Simulation summary

Crystal  System  Theory  Remark  TS energy vs. gas-phase reactant [eV]
decomposition of surface-bound MoOCl4 to surface-bound MoOCl3 and Cl on Mo(110) with 10.7 coadsorbed O atoms per nm²  cell cross-section 1.12 nm^2  r²SCAN+rVV10//rev-vdW-DF2  the same calculation in rev-vdW-DF2 missed its lab check on clean surfaces' barriers; the layer has a lower arrangement that the search missed; the barrier may be far too high, as the path may not begin at the reactant's lowest pose; the layer rearranges into a higher form than its reference, and a lower one may exist; a lower path, on which other bonds change too, may exist  -2.94
reaction Rh(acac)(cod)* → Rh(CH3C(O)CHC(CH2)O)(cod)* + H* on Rh(111) precovered with 3.8 NH per nm²  1.57 nm² cell, acac: acetylacetonate, cod: 1,5-cyclooctadiene  rev-vdW-DF2  this method missed its lab check on clean surfaces' barriers; the barrier may be too high, as the path starts above the reactants' lowest state; any barrier to entering the layer is left out  -1.17
the reaction SiF(CH3)3* → SiF(CH3)2* + CH3* on Ru(0001)  -  RPBE//rev-vdW-DF2  -  1.94